Simulation summary

the CsHSi$_2$O$_5$ (010) surface (Pnma) (terminated by a half layer of O over a half layer of H, a half layer of O, Si, CsO, Si, 2 O, H, 2 O and Si, from the bulk band edges) was studied in DFT-r2SCAN, where its EA equals 1.26 eV.
Within DFT-r2SCAN, the BiScMoO$_6$ (0001) surface (P$\bar{3}$1c) (terminated by a half layer of Bi over 3 O) is found to have a Bi surface-atom displacement along the outward normal, referenced to the slab center of -0.33 angstrom.
Within DFT-r2SCAN, the (100) surface of Ca5Ga2N4 (Cmce) (ending in Ca5Ga2N4 over Ca5Ga2N4) is found to have a Ga surface-atom displacement along the outward normal, referenced to the slab center of -0.20 angstrom and a N surface-atom displacement along the outward normal, referenced to the slab center of -0.09 angstrom.
The (31-42) surface of Sr6ScGa(BO3)6 (R-3) (ending in 2 O over Sr2B3O4) was studied in DFT-r2SCAN, where its E$_{surf}$ equals 1.17 J/m^2.
the Cu$_2$CdIn$_2$Se$_5$ (312) surface (Cm) (terminated by Cu$_2$CdIn$_2$Se$_5$ over Cu$_2$CdIn$_2$Se$_5$) was studied in r2SCAN+rVV10, where its γ$_{avg}$ equals 0.53 J/m^2 and its mean tensile surface stress τ (in-plane average) equals 0.3 N/m.
Within DFT-HSE06, a Cl substitutional on O in TiSn$_3$O$_8$ (Immm) (on the 8m position with fractional coordinates 0.24, 0, 0.19) (remark: further charges may be stable) is found to have a zero-phonon energy for hole capture at a centre of charge 0 of 3.18 eV, a lattice relaxation energy for hole capture by the 0 charge state of 0.93 eV, an average phonon energy for hole capture in charge state 0 of 75 meV, a lower limit on the Huang–Rhys factor for hole capture by a center of charge 0 of 12.4, a classical barrier ΔE$_b$ for non-radiative hole capture in the 0 charge state of 1.35 eV and a PL peak position for radiative hole capture by the 0 charge state of 2.24 eV.
Within r2SCAN+U, the (10-10) surface of FePtSbO6 (P-31c) (ending in PtO2 (out of PtSbO4) over SbO2 (out of PtSbO4) and Fe2O4) is found to have a m$_{loc}$ of the uppermost Fe sites of 3.79 μ_B.
A dilute B substitutional on Ge in Ti$_5$Ge$_3$ (P6$_3$/mcm) was studied in DFT-r2SCAN, where its ΔH$_{soln}$ (at solute saturation) equals 1.04 eV and its volume change equals -9.0 Å³ per solute atom.
A randomly mixed alloy of Y$_{0.75}$Gd$_{0.25}$TiO$_3$ (Pnma) was studied in r2SCAN+U, where its volume per atom equals 11.7 A^3/atom.
the tetragonal Ru$_2$Ge$_3$ (102) surface (terminated by a half layer of Ge over Ge and Ge, from the bulk band edges) was studied in DFT-r2SCAN, where its EA equals 3.92 eV.
V$_\text{Bi}$ migration in Bi$_2$O$_2$S (Pnnm) (ion charge: 3, path: the easiest) was studied in r2SCAN on a learned potential's paths, where its migration energy equals 2.08 eV.
the Mg$_3$PtO$_2$(BO$_3$)$_2$ (11$\bar{1}$) surface (C2/m) (terminated by O over 2 O, from the bulk band edges) was studied in DFT-HSE06, where its EA equals 3.56 eV.
The (011) surface of SrSnO3 (Imma) (ending in half a plane of O over Sr and, on the other side, ending in half a plane of O over Sn) was studied in DFT-r2SCAN, where its γ$_{avg}$ equals 1.74 J/m^2, its energy of occupied surface states above the valence band maximum equals 0.28 eV, its empty surface state depth below E$_C$ equals 0.12 eV and its mean tensile surface stress τ (in-plane average) equals 0.1 N/m.
The (010) surface of CaMgB14 (Imma) (ending in CaMg over B, from the bulk band edges) was studied in DFT-r2SCAN, where its ionization potential (IP) equals 3.73 eV.
Within DFT-r2SCAN, the EuSi$_6$ (100) surface (Cmcm) (terminated by EuSi$_6$ over EuSi$_6$) is found to have an E$_{surf}$ of 0.88 J/m^2.
Within DFT-r2SCAN, the K$_3$NpO$_4$(OH)$_2$·2H$_2$O (010) surface (P2$_1$/c) (terminated by H over KO) is found to have a H surface-atom displacement along the outward normal, referenced to the slab center of 0.08 angstrom.
the LaIr$_2$B$_2$C (110) surface (I4/mmm) (terminated by a half layer of Ir over LaB$_2$C) was studied in DFT-r2SCAN, where its work function φ equals 3.76 eV.
A C substitutional on N next to a Zn substitutional on Ga in hexagonal GaN was studied in DFT-HSE06, where its μ$_{spin}$(q = +4) equals 0 μ_B, its μ$_{spin}$(q = -1) equals 1 μ_B and its μ$_{spin}$(q = -2) equals 0 μ_B.
Within r2SCAN+rVV10 with HSE06 band edges, a Sr substitutional on Ag in Ag$_3$SbSe$_2$S$_2$ (C2) (Wyckoff position 2a (0, 0, 0)) (remark: further charges may be stable) is found to have a charge-state transition level (+/0) referenced to the VBM of 1.06 eV and a charge-state transition level (+/0) under the CBM of 0.02 eV.
the Ba$_4$MnGa$_2$S$_6$F$_4$ (001) surface (Cmce) (terminated by a half layer of F over Ga) was studied in DFT-r2SCAN, where its E$_{surf}$ equals 0.53 J/m^2.
the Bi$_6$O$_8$S (01$\bar{1}$2) surface (R$\bar{3}$) (terminated by BiO over O) was studied in DFT-r2SCAN, where its O surface-atom displacement along the outward normal, referenced to the slab center equals -0.29 angstrom and its Bi surface-atom displacement along the outward normal, referenced to the slab center equals -0.34 angstrom.
Within DFT-HSE06, a Te substitutional on Sb in Ba$_2$AgSb (Fm$\bar{3}$m) is found to have a charge-state transition level (+/0) referenced to the VBM of 0.48 eV and a charge-state transition level (+/0) under the CBM of 0.00 eV.
A native Bi interstitial in La$_4$Bi$_2$O$_9$ (P1) (Δμ at the growth limit of lowest defect ΔH$_f$) was studied in r2SCAN with HSE06 band edges (remark: further charges may be stable), where its formation energy at the VBM for charge state +3 equals -3.52 eV, its formation energy at the VBM for charge state +2 equals -2.12 eV, its formation energy at the VBM for charge state +1 equals -0.81 eV, its formation energy at the VBM for charge state 0 equals 1.76 eV and its formation energy at the VBM for charge state -1 equals 3.67 eV.
An In vacancy in InAlTe$_3$ (Cc) was studied in r2SCAN+rVV10 with HSE06 band edges, where its charge-state transition level (−/2−) referenced to the VBM equals 1.00 eV, its charge-state transition level (−/2−) under the CBM equals 0.61 eV, its charge-state transition level (2−/3−) referenced to the VBM equals 1.20 eV and its charge-state transition level (2−/3−) under the CBM equals 0.41 eV.
the Gd$_2$Mo$_3$O$_{12}$ (101) surface (P$\bar{4}$2$_1$m) (terminated by O over O and O) was studied in DFT-r2SCAN, where its O surface-atom displacement along the outward normal, referenced to the slab center equals -0.37 angstrom.
The (110) surface of MnGeO4 (Cmmm) (ending in O over Ge, from the bulk band edges) was studied in r2SCAN+U, where its ionization potential (IP) equals 8.25 eV.
Within r2SCAN+rVV10, C$_{10}$H$_{14}$Cl$_4$CoN$_4$ (C2/c) is found to have a nearest-neighbour bond length d(N–H) of 1.02 angstrom, a nearest-neighbour bond length d(C–H) of 1.08 angstrom, a nearest-neighbour bond length d(C–N) of 1.33 angstrom, a nearest-neighbour bond length d(H–Cl) of 2.24 angstrom and a nearest-neighbour bond length d(Co–Cl) of 2.26 angstrom.
A native S interstitial in ZnBe$_2$S$_3$ (Fdd2) was studied in r2SCAN with HSE06 band edges, where its charge-state transition level (2+/+) referenced to the VBM equals 0.18 eV, its charge-state transition level (2+/+) under the CBM equals 3.92 eV, its charge-state transition level (+/0) referenced to the VBM equals 0.68 eV, its charge-state transition level (+/0) under the CBM equals 3.42 eV, its charge-state transition level (0/2−) referenced to the VBM equals 3.46 eV and its charge-state transition level (0/2−) under the CBM equals 0.64 eV.
Within r2SCAN+rVV10 with HSE06 band edges, a Mg interstitial in tungstenite (WS$_2$) (P6$_3$/mmc) (Δμ at the growth limit of lowest defect ΔH$_f$) (remark: further charges may be stable) is found to have a formation energy at the VBM for charge state +2 of 0.88 eV, a formation energy at the VBM for charge state +1 of 2.11 eV and a formation energy at the VBM for charge state 0 of 3.57 eV.
the LaMg$_2$NbN$_4$ (110) surface (Pmn2$_1$) (terminated by La over N, from the bulk band edges) was studied in DFT-HSE06, where its ionization potential (IP) equals 3.71 eV.
Within r2SCAN+rVV10, the (101) surface of Y4SnTe3 (I4/mmm) (ending in half a plane of YTe over YTe and YSn) is found to have a work function φ of 2.98 eV.
Within r2SCAN+rVV10 with HSE06 band edges, a Sr substitutional on K in K$_2$AgSb (Cmcm) (Δμ at the growth limit of lowest defect ΔH$_f$) is found to have a formation energy at the VBM for charge state +1 of -0.50 eV and a formation energy at the VBM for charge state 0 of 1.14 eV.